First-principles data

Formula  Space group  Case  Functional  Remark  Substitution energy E_sub [eV]
trigonal Sn₃TiSSe₇  P3m1, #156  Sc substituting for Ti (ScTi), substitution level 1/4  HSE06 hybrid DFT  doubtful: it includes the strain energy of another functional's geometry  -0.64